DFT results

Q: What does BLYP give for Pb4FeSb6S14 in P21/c (remark: it relaxed far from the starting structure)?
A: The calculated E_gap is 0.32 eV.